additional C atom in a-W2C, in one cell, at the highest saddle of the easiest endless path, with nearby atoms C 1.90, C 1.91, W 2.04, W 2.07, W 2.16, W 2.21, W 2.48 Å away, without zero-point energy by r²SCAN (remark: not checked against measurements; exchange with the host's own atoms wasn't searched, and may be easier; for H in metallic glasses such barriers are mostly above the measured ones; a learned potential made the glass) -> activation energy of permeation (per atom, from diamond) 2.25 eV, activation energy of diffusion 2.60 eV
an extra O atom in amorphous TiB2, mean over cells, without zero-point energy by RPBE on rescaled r2SCAN geometries (remark: not checked against measurements; the glass itself settled at a saddle, which makes this unsure; an unconverged hop may be higher; a lower path may have been missed; for H in metallic glasses such barriers are mostly above the measured ones; a learned potential made the glass) -> activation energy of permeation (per atom, from triplet O2 gas) 0.18 eV
additional He atom in a-Ti37Al27C36, in one cell, at the highest saddle of the easiest endless path, with nearby atoms Ti 1.82, Al 2.17, Al 2.36 Å away, without zero-point energy by PBEsol on rescaled r2SCAN geometries (remark: not checked against measurements; for H in metallic glasses such barriers are mostly above the measured ones; a learned potential made the glass) -> activation energy of permeation (per atom, from He gas) 2.68 eV, activation energy of diffusion 1.42 eV
additional Cl atom in a-TaC, mean over cells, without zero-point energy by RPBE on rescaled r2SCAN geometries (remark: not checked against measurements; an unconverged hop may be higher; leaves out a cell with no converged saddle; for H in metallic glasses such barriers are mostly above the measured ones; a learned potential made the glass) -> activation energy of permeation (per atom, from Cl2 gas) 4.42 eV
additional Cl atom in a-W2N, in one cell, at the highest saddle of the easiest endless path, with nearby atoms W 2.38, W 2.39, W 2.46, N 2.54, N 2.58, N 2.63, W 2.84, W 2.89, W 2.97 Å away, without zero-point energy by PBEsol on rescaled r2SCAN geometries (remark: not checked against measurements; a cell of the glass isn't fully settled; the settled glass's own saddles weren't calculated, which makes the barrier unsure; an unconverged hop may be higher; for H in metallic glasses such barriers are mostly above the measured ones; a learned potential made the glass) -> activation energy of permeation (per atom, from Cl2 gas) 3.48 eV
an extra N atom in amorphous Ta75Si25, in one cell, at the highest saddle of the easiest endless path, with nearby atoms Ta 1.96, Ta 1.97, Ta 2.05, Ta 2.08 Å away, without zero-point energy by r²SCAN (remark: not checked against measurements; for H in metallic glasses such barriers are mostly above the measured ones; a learned potential made the glass) -> activation energy of permeation (per atom, from N2 gas) -0.74 eV, activation energy of diffusion 2.36 eV
additional N atom in a-Ta50N32O18, in one cell, at the highest saddle of the easiest endless path, with nearby atoms Ta 1.98, Ta 2.03, Ta 2.08, Ta 2.13 Å away, without zero-point energy by r²SCAN (remark: not checked against measurements; an unconverged hop may be higher; exchange with the host's own atoms wasn't searched, and may be easier; for H in metallic glasses such barriers are mostly above the measured ones; a learned potential made the glass) -> activation energy of permeation (per atom, from N2 gas) 0.11 eV
additional B atom in a-Ti35Al15N50, in one cell, at the highest saddle of the easiest endless path, with nearby atoms N 1.37, Ti 2.00, Ti 2.06, Ti 2.18, Ti 2.40 Å away, without zero-point energy by r²SCAN (remark: not checked against measurements; for H in metallic glasses such barriers are mostly above the measured ones; a learned potential made the glass) -> activation energy of permeation (per atom, from α-rhombohedral B) 3.00 eV
an extra C atom in amorphous Ta50C25N25, in one cell, at the highest saddle of the easiest endless path, with nearby atoms C 1.48, Ta 2.05, Ta 2.08, Ta 2.15 Å away, without zero-point energy by PBEsol on rescaled r2SCAN geometries (remark: not checked against measurements; one hop may have a higher saddle; exchange with the host's own atoms wasn't searched, and may be easier; for H in metallic glasses such barriers are mostly above the measured ones; a learned potential made the glass) -> activation energy of permeation (per atom, from diamond) 2.79 eV, activation energy of diffusion 3.23 eV
additional H atom in a-W2C, in one cell, at the highest saddle of the easiest endless path, with nearby atoms W 1.75, W 1.84, W 2.12 Å away, without zero-point energy by PBEsol on rescaled r2SCAN geometries (remark: not checked against measurements; for H in metallic glasses such barriers are mostly above the measured ones; a learned potential made the glass) -> activation energy of permeation (per atom, from H2 gas) 0.64 eV, activation energy of diffusion 0.85 eV
additional F atom in a-Ta50Si20N30, in one cell, at the highest saddle of the easiest endless path, with nearby atoms Ta 2.11, Ta 2.17, N 2.31, N 2.37, Ta 2.40, Ta 2.48, Ta 2.65 Å away, without zero-point energy by PBEsol on rescaled r2SCAN geometries (remark: not checked against measurements; for H in metallic glasses such barriers are mostly above the measured ones; a learned potential made the glass) -> activation energy of permeation (per atom, from F2 gas) -0.90 eV
an extra O atom in amorphous Ru80P20, in one cell, at the highest saddle of the easiest endless path, with nearby atoms Ru 1.98, Ru 1.98, Ru 1.98, Ru 2.02, Ru 2.41 Å away, without zero-point energy by PBEsol on rescaled r2SCAN geometries (remark: not checked against measurements; for H in metallic glasses such barriers are mostly above the measured ones; a learned potential made the glass) -> activation energy of permeation (per atom, from triplet O2 gas) 0.63 eV, activation energy of diffusion 1.51 eV
additional N atom in a-Ti35Si22N43, in one cell, at the highest saddle of the easiest endless path, with nearby atoms Si 1.74, Ti 2.12, Ti 2.19, Ti 2.26, Ti 2.46 Å away, without zero-point energy by PBEsol on rescaled r2SCAN geometries (remark: not checked against measurements; exchange with the host's own atoms wasn't searched, and may be easier; for H in metallic glasses such barriers are mostly above the measured ones; a learned potential made the glass) -> activation energy of permeation (per atom, from N2 gas) -0.14 eV, activation energy of diffusion 2.20 eV
additional H atom in a-Ta4N, mean over cells, without zero-point energy by RPBE on rescaled r2SCAN geometries (remark: not checked against measurements; for H in metallic glasses such barriers are mostly above the measured ones; a learned potential made the glass) -> activation energy of permeation (per atom, from H2 gas) 0.27 eV, activation energy of diffusion 0.63 eV
additional S atom in a-WN, in one cell, at the highest saddle of the easiest endless path, with nearby atoms N 1.62, W 2.19, W 2.19, W 2.73 Å away, without zero-point energy by r²SCAN (remark: not checked against measurements; for H in metallic glasses such barriers are mostly above the measured ones; a learned potential made the glass) -> activation energy of permeation (per atom, from triplet S2 gas) 4.73 eV, activation energy of diffusion 5.59 eV
additional O atom in a-W50Si20N30, mean over cells, without zero-point energy by r²SCAN (remark: not checked against measurements; an unconverged hop may be higher; for H in metallic glasses such barriers are mostly above the measured ones; a learned potential made the glass) -> activation energy of permeation (per atom, from triplet O2 gas) -0.67 eV, activation energy of diffusion 2.59 eV